Simulation summary

## Ba2PtSe (#123)
GLLB-SC results
remark: doubtful
electron effective mass m*: 0.38 m_e